Computed values

tetragonal Cu4HfS4 [I-42m] | GGA-PBE | computed energy gap 1.48 eV